Simulation summary

According to LAK on r2SCAN geometries, an O atom (bonded to 2 In and 2 Zn; 2.74 Å from the defect) at an O vacancy with one H 4.4 Å away (charge -1; as H on metal; the missing O was bonded to 2 In and 2 Zn; the metals nearest to the vacant site are In at 1.8 Å, In at 2.0 Å, Zn at 2.2 Å, Zn at 3.2 Å and In at 3.5 Å) in amorphous In-Zn-O with In:Zn = 2:1 (remark: such values missed their lab check; a learned potential made the glass; the structure isn't a minimum in HSE06; it may ionize in a larger cell; metals trap two of the electrons, and in HSE06 such forms are almost never as stable as charge +1) has a ¹⁷O quadrupole coupling C_Q (eQV_zz/h) of -1.73 MHz.